Simulation summary

crystal & space group & system & functional & remark & result \\
\hline
ZrPtGe & F-43m, #216 & P = 1.5 GPa & HSE & - & computed minimum vertical band gap 2.505 eV \\
Ga$_{2}$SiS & I-42d, #122 & - & GGA-PBEsol & doubtful & electron band mass 0.10 m_0 \\